First-principles data

- ordered Mg0.25Cd0.25Zn0.5O (No. 1), ordered, space group P1, 47% unlike pairs: DFT (PBE) energy relative to the Cm order -7.465 meV/atom